{"compound": "Cu2CsI3", "space_group": "Cmcm", "method": "PBE0+D4", "theoretical widest gap near the Fermi level [eV]": 4.134, "theoretical gap between filled and empty levels [eV]": 4.134}
{"compound": "ZrTi3O8", "space_group": "P2/m", "method": "r2SCAN+rVV10", "theoretical widest gap near the Fermi level [eV]": 2.372, "theoretical gap between filled and empty levels [eV]": 2.372}
{"compound": "ScSbO4", "space_group": "I-4", "system": "Cd substituting for Sc, 1 in 8", "method": "r2SCAN", "theoretical widest gap near the Fermi level [eV]": 3.635, "theoretical gap between filled and empty levels [eV]": 0.327}
{"compound": "Ga3InSe2S2", "space_group": "P3m1", "system": "neutral S_Se (next to 3 In), 32-atom cell", "method": "HSE06@PBE", "theoretical widest gap near the Fermi level [eV]": 1.596, "theoretical gap between filled and empty levels [eV]": 1.596}